Computed values

- gas-phase dissociation Zr(NH2)(NMe2)2⁻ → Zr(NMe2)2⁻ + NH2: ωB97M-V//ωB97X-D3(BJ) (remark: not checked against measurements) dissociation energy (T = 0 K) 4.16 eV
- the gas-phase ligand exchange Rh(hfac)(CO)2 + AlH3 → RhH(CO)2 + AlH2(hfac), hfac: hexafluoroacetylacetonate: r²SCAN-D4//ωB97X-D3(BJ) (remark: not checked against measurements) ΔH of reaction at 298 K -76.3 kJ/mol
- zinc-blende AlP in F-43m, Sb on Al's site, charge +2, no free-carrier scattering: r²SCAN + T-matrix and Boltzmann transport (remark: this method missed its lab check on dopants that give free carriers; the defect's scattering is probably a little low) defect concentration giving Δκ_L/κ_L,0 = −10% at 300 K 3.4e+18 cm^-3, defect concentration giving Δκ_L/κ_L,0 = −50% at 300 K 5.8e+19 cm^-3
- clean TiN (100) facet, reaction [C6H6N]* + Zr(NMe2)4 → NMe2* + [C6H6N]Zr(NMe2)3 (Zr(NMe2)4 = tetrakis(dimethylamido)zirconium) at a full inhibitor layer of aniline (bound by aniline → C6H6N* + ½ H2; 4.5 per nm²), 1.78 nm² cell, gas at 10 Pa: transition-state theory on optB88-vdW//r²SCAN+rVV10 (remark: not checked against measurements; from a constrained structure, not a true saddle; its electronic state is in doubt; the final products' energy is unknown; with estimated vibrations) log₁₀ of the net reaction rate per surface site (s⁻¹) at 150 °C, side reactions ignored -48.2, log₁₀ of the net reaction rate per surface site (s⁻¹) at 250 °C, side reactions ignored -40.4, log₁₀ of the net reaction rate per surface site (s⁻¹) at 350 °C, side reactions ignored -35.2
- gas-phase reaction Al(CH3CH(CH3)O)(CH3)2 + SiH(OSiH3)3 → AlH(CH3CH(CH3)O)(CH3) + Si(CH3)(OSiH3)3, second reactant: a molecular model of a hydride; surface modeled: silica: transition-state theory with Eckart tunneling on PBE0-D3(BJ)//ωB97X-D3(BJ) (remark: not checked against measurements) log₁₀ of the second-order rate constant (cm³ molecule⁻¹ s⁻¹) in the infinite-pressure limit at 100 °C -28.6, log₁₀ of the second-order rate constant (cm³ molecule⁻¹ s⁻¹) in the infinite-pressure limit at 200 °C -26.3, log₁₀ of the second-order rate constant (cm³ molecule⁻¹ s⁻¹) in the infinite-pressure limit at 300 °C -24.7, log₁₀ of the second-order rate constant (cm³ molecule⁻¹ s⁻¹) in the infinite-pressure limit at 400 °C -23.5
- pristine W(110), reaction Hf(NEtMe)4 → Hf(NEtMe)3* + NEtMe* (Hf(NEtMe)4 = tetrakis(ethylmethylamido)hafnium) at a full inhibitor layer of 3-hexyne (bound by hexyne → C6H9* + ½ H2; 3.4 per nm²), less one molecule per cell,, 1.48 nm² cell, gas at 10 Pa: transition-state theory on optB88-vdW//r²SCAN+rVV10 (remark: not checked against measurements; from a constrained structure, not a true saddle; the final products' energy is unknown; with estimated vibrations) log₁₀ of the net reaction rate per surface site (s⁻¹) at 150 °C, side reactions ignored -55.5, log₁₀ of the net reaction rate per surface site (s⁻¹) at 250 °C, side reactions ignored -46.2, log₁₀ of the net reaction rate per surface site (s⁻¹) at 350 °C, side reactions ignored -39.9
- a Ti vacancy in a stack of monoclinic HfO2(010) between TiN(001) electrodes, in the electrode's outer plane at interface 1, at a site bonded to 5 N + 1 O, 9.4×10¹³ per cm²: r2SCAN meta-GGA (remark: one site in one model; only its sign was checked against measurements) electron injection barrier shift (positive = EWF increase) 0.42 eV
- reaction of adsorbed H2 with adsorbed O to give adsorbed OH and adsorbed H on the Si-terminated (112) surface of tetragonal WSi2: RPBE//rev-vdW-DF2 (remark: not checked against measurements; the surface itself rearranges) energy of reaction with all species adsorbed separately -1.13 eV
- amorphous InGaZnO4 of low density (5.24 g/cm³), O atom (bonded to 1 In, 1 Ga and 1 Zn; to 1 In, 1 Ga and 2 Zn without the defect; 3.94 Å from the defect) at an O vacancy holding one H (charge -1; as H on metal; the missing O was bonded to 2 In and 1 Ga; nearest metals Ga at 1.8 Å, In at 2.2 Å, In at 2.5 Å, Ga at 3.2 Å and In at 3.5 Å): r2SCAN meta-GGA (remark: not checked against measurements; a learned potential made the glass; metals trap two of the electrons, and in HSE06 such forms are almost never as stable as charge +1; includes a lasting rearrangement of the glass; without the cell's charged background, about 0.2 eV higher per unit of positive charge; with the core hole its sign may differ) O 1s binding energy shift in the initial-state approximation, relative to the O mean in the pristine film -0.58 eV, initial-state O 1s core-level binding energy shift relative to the same atom in the defect-free structure -0.43 eV
- 4H-SiC in P63mc, Mn on Si's site, 4H polytype, charge 0, spin 3/2, on the hexagonal site of Si, about C3v symmetry: HSE06 hybrid DFT (remark: may be spin-contaminated) sum of C atomic spin populations -0.55 electrons, sum of Mn atomic spin populations 3.38 electrons, sum of Si atomic spin populations 0.17 electrons
- the first transition state in the aqueous cleavage of the Si-N bond of Si(NH2)2(OH)-N(SiH3)2 (a cluster model of silicon nitride) by water, 3 further explicit waters, in pure water, associative path; at this point: Si-O forms and 2 H transfers: B3LYP-D4/C-PCM distance between the central Si and the leaving N 1.756 angstrom, magnitude of the imaginary vibrational frequency 830 1/cm, forming Si–O bond distance 2.090 angstrom, forming bond–leaving group bond angle 90 degrees
- Si, Mg(Si) defect, charge -2: GGA-PBEsol isotropic on-site force constant of Mg 8.1 eV/Å²
- w-AlN with 12.5% O on the anion sublattice and 4.17% compensating vacancies on the cation sublattice, stress-free, Al46N42O6 cell, single domain: HSE06 hybrid DFT (remark: not checked against measurements) piezoelectric tensor element e33 1.46 C/m², piezoelectric tensor element e31 -0.74 C/m², piezoelectric tensor element e15 -0.32 C/m², effective piezoelectric stress coefficient e31,f of a clamped film -1.18 C/m²
- Be–Lu pair (neutral atoms, isolated), lowest electronic state found, spin-unrestricted: scalar-relativistic r²SCAN total spin squared ⟨S²⟩ at an interatomic distance of 1 Å 0.77, total spin squared ⟨S²⟩ at an interatomic distance of 1.1 Å 0.77, total spin squared ⟨S²⟩ at an interatomic distance of 1.2 Å 0.79, total spin squared ⟨S²⟩ at an interatomic distance of 1.3 Å 0.82, total spin squared ⟨S²⟩ at an interatomic distance of 1.4 Å 0.86, total spin squared ⟨S²⟩ at an interatomic distance of 1.5 Å 0.89
- N dangling bond (backed by two Si) with added H near the interface of SiO2 on Si3N4 (model 2), 1.2 Å into the amorphous Si3N4 from interface 2: HSE06 hybrid DFT (remark: one site in one model; one charge is only metastable; the glass itself may hold the carrier; a lower structure may be missing; this method missed its lab check) E_t − E_v (+2/0), a-Si3N4 -0.60 eV
- formation of H2O and Si(GeH3)2(SiH3)(OSiH2OH) from H2O2 and Si(GeH3)2(SiH3)(SiH2OH) in aqueous solution, undissociated molecules at 1 mol/L in pure water, no explicit solvent: ωB97M-V/C-PCM//B3LYP-D4 (remark: checked against only a few measurements) change in Gibbs energy on reaction at 25 °C -502.3 kJ/mol
- V_O near the interfaces of a HfO2/SiO2 bilayer on Si(001), 2.7 Å into the amorphous SiO2 from interface 2, the first interface of SiO2 with HfO2, at a site bonded to 2 Si: HSE06 hybrid DFT (remark: one site in one model; one charge is only metastable; not converged with the cell's size; this method missed its lab check) Fermi energy relative to the Si VBM at which charge states +2 and 0 are equally stable -0.01 eV, E_C − E_t (+2/0, Si) 1.13 eV, E_t − E_v (+2/0), a-SiO2 3.69 eV, (+2/0) charge transition level below the CBM of amorphous SiO2 3.78 eV, E_t − E_v (+2/0), a-HfO2 3.19 eV, (+2/0) charge transition level below the CBM of amorphous HfO2 2.36 eV
- bixbyite Y2O3, Ca(Y) defect, on the 8a site with 6 O neighbours at a mean 2.28 Å: HSE06 hybrid DFT (remark: a lower state may be missing; a charge may not be stable; not checked against measurements) emission FWHM at 300 K for electron capture in charge state 0 0.68 eV
- Si0.5Ge0.5(100)-(2×1), with one H on each dimer atom, C atom (in C5H3F6O2; bonded to 3 F and C; one of 2 alike) of reacted hexafluoroacetylacetone (enol) (turned into C5H3F6O2 (with H from the slab, on Si)), coverage 0.82 per nm²: r²SCAN+rVV10 (remark: one random arrangement of the alloy; other products may be lower) distance from C to its nearest bonded F neighbour 1.34 angstrom, d_max(C–F) 1.35 angstrom, C–C bond length 1.51 angstrom, height above the topmost non-hydrogen atom of the adsorbate-free surface 4.4 angstrom
- gaseous VOBr3, name: tribromooxovanadium: ωB97M-V//ωB97X-D3(BJ) energy change on structural relaxation of the cation after vertical ionization -0.22 eV, ΔE_relax (anion, neutral geometry → anion geometry) -0.50 eV
- P–Ta pair (neutral atoms, isolated), lowest electronic state found, relative to the separate atoms: scalar-relativistic ωB97M-V (remark: not checked against measurements) pair interaction energy at an interatomic distance of 0.6 Å 836.1 eV, pair interaction energy at an interatomic distance of 0.7 Å 491.6 eV, pair interaction energy at an interatomic distance of 0.8 Å 304.7 eV
- O diffusion into the Rh(111) surface, the most weakly bound atom of an adsorbed layer of 5.3 O atoms/nm² (3 per cell), with the others left on the surface, from its most stable site on the surface to that up to 2.15 Å deep: BEEF-vdW on rescaled rev-vdW-DF2 geometries (remark: not checked against measurements) overall activation barrier E_a (not ZPE-corrected) 2.10 eV
- tetragonal Ti2N in P4_2/mnm, #136: r2SCAN meta-GGA mean net atomic charge of Ti from Bader (QTAIM) analysis 1.01 e, mean net atomic charge of N from Bader (QTAIM) analysis -2.02 e
- a-Ga2O3, O atom (bonded to 3 Ga at 1.89 to 1.94 Å), defect-free, quenched sample 1: HSE06 on r²SCAN geometries (remark: such values missed their lab check; a learned potential made the glass) nuclear quadrupole coupling constant C_Q of ¹⁷O 5.77 MHz
- aqueous complexation reaction [PdCl(H2O)3]⁺ + Cl⁻ = [PdCl2(H2O)2]⁰ + H2O: ωB97M-V/SMD//B3LYP-D4 with 12 explicit outer waters (remark: this method missed its lab check; the method's mean absolute error on like measurements is 1.8 log units) log10 of the association constant at 25 °C 2.8, standard Gibbs free energy of reaction at 25 °C -15.8 kJ/mol
- alpha-quartz SiO2 in P3_221, #154, Fe(Si) defect: r2SCAN meta-GGA shortest Fe–O bond length, q = -2 1.95 angstrom, off-center displacement of Fe (charge state -2) 0.15 angstrom
- Si2H6 on Ni/Si-terminated NiSi(111) with 2.6 preadsorbed Si atoms per nm², 1.16 nm² cell: rev-vdW-DF2 adsorbate net charge from Bader charge analysis -0.04 e, work function change upon adsorption, ΔΦ -0.07 eV, highest harmonic vibrational frequency of the adsorbate 2152 1/cm
- K adatom on free-standing 1H-WS2 monolayer with a WS_3 vacancy cut from the upper face, one W removed with three of its S neighbours: RPBE on r²SCAN+rVV10 geometries (remark: not checked against measurements) through-sheet diffusion barrier from above, starting at the landing site 3.48 eV, out-of-plane diffusion barrier across the sheet from the bottom side, from the landing site 3.49 eV
- La-substituted wurtzite GaN (16.7% cation-site substitution), stress-free, one quasi-random Ga40La8N48 cell: r²SCAN+rVV10 (remark: not checked against measurements) a-axis lattice parameter 3.313 angstrom, lattice constant c 5.331 angstrom
- F⁻ formation from gaseous (COF)2 by electron-induced ion-pair dissociation, leaving OCFCO⁺, parent molecule: oxalyl fluoride: B2GP-PLYP-D3(BJ)//ωB97X-D3(BJ) (remark: not checked against measurements) minimum energy thermochemically required for the reaction at 0 K 10.25 eV
- bare Cu(100), ordered monolayer of the amine C4H11N (R-NH2 → RNH2*, R = butyl), 3.94 molecules per nm², 1 per cell: r²SCAN+rVV10 on rev-vdW-DF2 geometries (remark: this kind of calculation missed its lab check; such changes were mostly too negative) WF shift vs. uncoated substrate -2.46 eV
- free-standing (001) slab of polar orthorhombic (Pca21) Hf0.5Zr0.5O2 with 6 cation layers, polar axis c, Hf and Zr in alternate planes, with 1 × (O replaced by 2 Cl) on each face per 26 Å² cell, faces named by its polarization as cut: LDA on r²SCAN+rVV10 geometries (remark: not checked against measurements; the film left that phase as it relaxed, and what it became depends on the search; rough, as the bare film leaves this phase) ΔE per O → 2 Cl exchange vs. the bare slab (HCl in, H2O out, negative if favorable) -1.561 eV